amorphous SiO2 surface with an OH density of 4.1 nm⁻², reaction O-[C10H23Si]* + MoO2Cl2 → O-MoOCl2(O[C10H23Si])* at a full inhibitor layer of (dimethylamino)dimethyl(octyl)silane (bound by SiMe2(nOct)(NMe2) + H* → SiC10H23* + C2H7N; 2.8 per nm²), less one molecule per cell,, 1.45 nm² cell / ωB97M-V//r²SCAN+rVV10 (remark: not checked against measurements; one patch of a glass that a learned potential made; the reference layer relaxed to a lower form; the slab has a lower form) / transition-state energy (relative to the separated reactants) 1.07 eV / activation barrier (from the adsorbed state) 1.76 eV / reaction energy (from the separated reactants to the adsorbed products) -0.31 eV
bare Ru(0001), reaction Ru(EtCp)2 → C14H17Ru* + H* (by C-H scission; Ru(EtCp)2 = bis(ethylcyclopentadienyl)ruthenium) at a full inhibitor layer of CF3C2H4SH (bound by CF3C2H4SH → C3H4SF3* + ½ H2; 5.7 per nm²), less one molecule per cell,, 1.57 nm² cell / rev-vdW-DF2//r²SCAN+rVV10 (remark: not checked against measurements; the reference layer relaxed to a lower form) / transition-state energy (relative to the separated reactants) 1.36 eV / activation barrier (from the adsorbed state) 1.99 eV / shift of the transition-state energy by the inhibitor (inhibited less uninhibited surface, each at its best site) 3.20 eV / reaction energy (from the separated reactants to the adsorbed products) 0.96 eV
clean W(110), reaction Zr(NMe2)4 → C8H23N4Zr* + H* (by C-H scission; Zr(NMe2)4 = tetrakis(dimethylamido)zirconium) at a full inhibitor layer of aniline (bound by aniline → C6H6N* + ½ H2; 2.7 per nm²), less one molecule per cell,, 1.48 nm² cell / rev-vdW-DF2//r²SCAN+rVV10 (remark: not checked against measurements) / transition-state energy (relative to the separated reactants) -0.22 eV / shift of the transition-state energy by the inhibitor (inhibited less uninhibited surface, each at its best site) 2.99 eV / reaction energy (from the separated reactants to the adsorbed products) -1.37 eV
amorphous HfO2 surface with an OH density of 6.7 nm⁻², reaction O-H* + Hf(NMe2)4 → O-Hf(NMe2)3* + HNMe2 (Hf(NMe2)4 = tetrakis(dimethylamido)hafnium) at a full inhibitor layer of 1-octanethiol (bound by OctSH + OH* → C8H17S* + H2O; 4.2 per nm²), 1.19 nm² cell / r²SCAN+rVV10 (remark: not checked against measurements; from a constrained structure, not a true saddle; one patch of a glass that a learned potential made) / transition-state energy (relative to the separated reactants) 4.24 eV / activation barrier (from the adsorbed state) 4.90 eV / shift of the transition-state energy by the inhibitor (inhibited less uninhibited surface, each at its best site) 6.29 eV